We ran r²SCAN+rVV10 on C11H13BrN2O2 in P21 and found that its H–O nearest-neighbor distance is 1.00 Å, its H–N nearest-neighbor distance is 1.01 Å, its C–H nearest-neighbor distance is 1.08 Å, its C–O nearest-neighbor distance is 1.22 Å, its C–N nearest-neighbor distance is 1.37 Å and its nearest-neighbour C–C distance is 1.38 Å.